Simulation summary

When α-cristobalite SiO2 [P41212] is calculated with DFT (LDA) (remark: doubtful: it includes the strain energy of another functional's geometry), the energy difference ΔE with respect to the P1 phase is -44.07 meV atom⁻¹. When tetragonal tungstic oxide [P4/ncc, tetragonal] is calculated with rSCAN (remark: doubtful: it includes the strain energy of another functional's geometry), the energy difference ΔE with respect to the P1 phase is -46.03 meV atom⁻¹. When GeSi7 [Cm, monoclinic] (started as Cm) is calculated with DFT-PBEsol, the energy difference ΔE with respect to the P1 phase is -0.14 meV atom⁻¹. We ran DFT-PBE on rhombohedral potassium iodate [R3m, rhombohedral] (started as R3m) and found that its energy difference ΔE with respect to the P1 phase is 5.61 meV atom⁻¹.